Simulation summary

Ru(0001) with 1.0 F per nm² on its terrace, etch step *RuF3 + *F → RuF4(g) (the Ru is an adatom, and takes F from the terrace), 1.01 nm² cell | r²SCAN+rVV10 (remark: not checked against measurements; the open-shell product is less sure) | E_rxn to the isolated products: 4.55 eV